Q: What does r²SCAN give for Pb substituting for Ga in TaPt9Ga2 (space group P4/mmm) (1 in 8)?
A: The energy of substitution is 1.54 eV.